Calculated properties

compound	space group	functional	result
Ti<sub>7</sub>Rh<sub>9</sub>	C2/m, no. 12	r2SCAN	spin polarization of the current (negative for minority spin) 0.0 %; ħω_p (minimum over directions) 2.29 eV; intraband plasma frequency maximised over crystal directions 2.48 eV; bulk resistivity times mean free path, ρ<sub>0λ</sub> 22.1 10⁻¹⁶ Ω m²; resistivity × electron MFP, best axis 21.1 10⁻¹⁶ Ω m²; product of bulk resistivity and mean free path along the least favourable axis 23.6 10⁻¹⁶ Ω m²
Sc<sub>3</sub>Ru<sub>2</sub>Ge<sub>3</sub>	Cmcm, no. 63	PBEsol	spin polarization of the current (negative for minority spin) 0.0 %
Ti<sub>2</sub>Au<sub>2</sub>Cd<sub>9</sub>	I4/mmm, no. 139	r²SCAN+rVV10	spin polarization of the current (negative for minority spin) 0.0 %; rms Fermi velocity 9.05 10⁵ m/s; ħω_p (minimum over directions) 4.43 eV; bulk resistivity times mean free path, ρ<sub>0λ</sub> 13.4 10⁻¹⁶ Ω m²; resistivity × electron MFP, best axis 11.7 10⁻¹⁶ Ω m²; product of bulk resistivity and mean free path along the least favourable axis 18.9 10⁻¹⁶ Ω m²
Ca2ZnGa2	Cmcm	r²SCAN+rVV10	spin polarization of the current (negative for minority spin) 0.0 %; rms Fermi velocity 6.84 10⁵ m/s; ħω_p (minimum over directions) 1.23 eV; bulk resistivity times mean free path, ρ<sub>0λ</sub> 19.2 10⁻¹⁶ Ω m²; resistivity × electron MFP, best axis 9.4 10⁻¹⁶ Ω m²; product of bulk resistivity and mean free path along the least favourable axis 136.4 10⁻¹⁶ Ω m²
MgRhH	P4/mmm, no. 123	r²SCAN+rVV10	spin polarization of the current (negative for minority spin) 0.0 %; rms Fermi velocity 7.83 10⁵ m/s; ħω_p (minimum over directions) 5.06 eV; bulk resistivity times mean free path, ρ<sub>0λ</sub> 11.3 10⁻¹⁶ Ω m²; resistivity × electron MFP, best axis 7.8 10⁻¹⁶ Ω m²; product of bulk resistivity and mean free path along the least favourable axis 14.5 10⁻¹⁶ Ω m²
Ba2NiSi	Pmmn	r2SCAN	spin polarization of the current (negative for minority spin) 0.0 %; ħω_p (minimum over directions) 1.66 eV; intraband plasma frequency maximised over crystal directions 4.65 eV; bulk resistivity times mean free path, ρ<sub>0λ</sub> 19.6 10⁻¹⁶ Ω m²; resistivity × electron MFP, best axis 8.9 10⁻¹⁶ Ω m²; product of bulk resistivity and mean free path along the least favourable axis 56.0 10⁻¹⁶ Ω m²
La<sub>3</sub>Ac<sub>3</sub>B<sub>2</sub>N<sub>7</sub>	Cm, no. 8	r²SCAN+rVV10	spin polarization of the current (negative for minority spin) 0.0 %; rms Fermi velocity 4.14 10⁵ m/s; ħω_p (minimum over directions) 0.43 eV; bulk resistivity times mean free path, ρ<sub>0λ</sub> 112.3 10⁻¹⁶ Ω m²; resistivity × electron MFP, best axis 43.6 10⁻¹⁶ Ω m²; product of bulk resistivity and mean free path along the least favourable axis 953.2 10⁻¹⁶ Ω m²
Nb<sub>8</sub>Pd	Fmmm, no. 69	PBEsol	spin polarization of the current (negative for minority spin) 0.0 %; plasma frequency anisotropy (ω<sub>p</sub>,max − ω<sub>p</sub>,min) 3.67 eV